A neutral Se-site vacancy in a sheet of ScSeCl (36-atom supercell) was studied in DFT-HSE06, where its electron affinity equals 4.33 eV.
Within DFT-r2SCAN, the (100) face of orthorhombic Cd5S3Te2 in Imm2 (4.3 Å thin film) is found to have an electron affinity of 3.50 eV.
Within r2SCAN+rVV10, the (100) surface of RbLiCl2 in P4/nmm (7.1 Å film) is found to have an electron affinity of 1.06 eV.
Within TM, the (100) face of tetragonal MgTl2SiTe4 in I-42m (16.7 Å thin film) is found to have an electron affinity of 4.53 eV.
Within DFT-HSE06, the (100) face of tetragonal Cs2TlCl5 in I4mm (19.3 Å thin film) is found to have an electron affinity of 4.42 eV.
Within DFT-r2SCAN, the (100) face of orthorhombic La2TaN3O in Immm (4.0 Å thin film) is found to have an electron affinity of 1.33 eV.
A freestanding sheet of rhombohedral Sn2PtS6 in R-3 (1 ML) was studied in sX-LDA, where its electron affinity equals 4.76 eV.
Within HSEsol, a freestanding sheet of hexagonal GeI2 in P63mc (1 ML) is found to have an electron affinity of 3.58 eV.